{"compound": "Nb2O5", "space_group": "Pbam", "system": "-1.5% biaxial strain in the (001) plane", "experiment": "unstrained Nb2O5 (orthorhombic, Pbam): band gap 3.5 eV", "method": "HSE06", "theoretical minimum vertical band gap [eV]": 3.928}
{"compound": "CsAsI₄", "space_group": "Cmmm", "system": "in the CsScI₄ lattice", "method": "TPSS", "theoretical minimum vertical band gap [eV]": 1.075}
{"compound": "SnTiBa₂O₆", "space_group": "P4/mmm", "system": "-2.25% (001) biaxial strain", "method": "GGA-PBEsol", "theoretical minimum vertical band gap [eV]": 3.003}
{"compound": "GeSiO₄", "space_group": "Cmmm", "system": "+3% [010]/[100] shear strain", "method": "HSE06@PBE", "theoretical minimum vertical band gap [eV]": 4.649}